First-principles data

r²SCAN predicts that an O atom (neighbours Zn at 1.92 Å (which has 4 O), Ga at 1.92 Å (4 O), Ga at 1.94 Å (4 O), Zn at 2.40 Å (4 O); 2.75 Å from the defect) at an O vacancy holding one H (charge +1; as H on metal; the missing O was bonded to 2 In and 2 Zn; nearest metals In at 2.0 Å, Zn at 2.2 Å, In at 2.2 Å, Zn at 2.3 Å and Ga at 3.4 Å) in low-density non-crystalline InGaZnO4 (mass density 5.24 g/cm³) (remark: not checked against measurements; a learned potential made the glass; without the cell's charged background, about 0.2 eV higher per unit of positive charge; with the core hole its sign may differ) has an initial-state chemical shift of the O 1s binding energy from its mean in the defect-free film of 0.76 eV and a change in the atom's initial-state O 1s binding energy on introducing the defect of 0.64 eV.